Ta3Si5Ge [C2]
functional: DFT-PBEsol
lowest optical phonon frequency at Γ (imaginary shown as negative): 102.6 cm-1